Calculations on a surface Ga atom (bonded to 3 N, and to F of the adsorbate; 0.2 Å below the adsorbate-free surface's top heavy atom) beside reacted hexafluoroacetylacetone (enol) (split into C5HF6O2 (on Ga and N) and H (on N)) on clean (10-10)-oriented GaN surface (coverage 1.01 per nm²) with r2SCAN+rVV10 (remark: other products may be lower) yield a shortest Ga–N bond of 1.87 Å, a largest bond length d(Ga–N) of 1.91 Å and a Ga–F bond length to the adsorbate of 2.13 Å.